First-principles data

KAg3TiS4 (P-43m) / HSE06 / calculated bandgap 2.49 eV
VMo2NiP4 (#164) / r2SCAN / n(P 3p) per atom summed over filled states 3.6 / DOS-weighted average of E − EF over occupied P 3p states -4.66 eV
Sr4CaSi3 (#140) / r2SCAN / Vzz at the Sr nucleus 4.51 ×10²¹ V/m² / electric field gradient asymmetry η at the strontium nucleus 0.22 / modulus of the strontium nuclear quadrupole coupling e²Qq/h 33.2 MHz / highest NQR transition frequency for Sr 5.52 MHz / Vzz at the Ca nucleus 4.91 ×10²¹ V/m² / electric field gradient asymmetry η at the calcium nucleus 0.00
Ba2CaMgAl2F14 (C2/c) / r2SCAN / energy spacing of the two uppermost valence bands 0.00 eV
Sc6As3TeS2 (#12) / r2SCAN / N(EF) with SOC 0.39 per eV per atom
ZrGaSb (#43) / r2SCAN / modulus of the gallium nuclear quadrupole coupling e²Qq/h 29.8 MHz / highest NQR transition frequency for Ga 16.0 MHz / Vzz at the Sb nucleus -18.5 ×10²¹ V/m² / electric field gradient asymmetry η at the antimony nucleus 0.54 / modulus of the antimony nuclear quadrupole coupling e²Qq/h 243 MHz / highest NQR transition frequency for Sb 69.2 MHz
TlPdPS4 (#140) / r2SCAN + SOC / valence-band spin splitting 0.00 meV / coefficient α of the SOC-induced valence-band spin splitting 0.00 eV Å / spin splitting of the conduction band 0.00 meV / CB spin-splitting coefficient α 0.00 eV Å
BaNi2Ge2 (#139) / r2SCAN / average volume of barium atoms by Bader partitioning 26.5 Å3 / average volume of nickel atoms by Bader partitioning 15.2 Å3 / average volume of germanium atoms by Bader partitioning 22.4 Å3
Y2MoMnSi2C (#8) / r2SCAN / formation energy per atom -0.64 eV/atom
KCaSiO3(OH) (#4) / r2SCAN / formation energy per atom -2.61 eV/atom
BaMgIrIn2 (#123) / r2SCAN / modulus of the magnesium nuclear quadrupole coupling e²Qq/h 22.9 MHz / highest NQR transition frequency for Mg 6.88 MHz / Vzz at the In nucleus -34.9 ×10²¹ V/m² / electric field gradient asymmetry η at the indium nucleus 0.31 / modulus of the indium nuclear quadrupole coupling e²Qq/h 651 MHz / highest NQR transition frequency for In 108 MHz
SrAu3Sn (#107) / r2SCAN / reflectance dip wavelength 600 nm / reflectance at the dip minimum 66 %